Simulation summary

Crystal, Symmetry, Case, experiment, Method, Result
GdCo3B2, P6/mmm, +3% [0001] uniaxial strain, unstrained GdCo3B2 (P6/mmm): saturation moment per atom = 1.15 μB, DFT (PBE), net magnetic moment 1.1 μB per atom
AlB2N3, P6_3/mmc, at 3 GPa, -, PBE0@PBE, calculated smallest direct gap 4.189 eV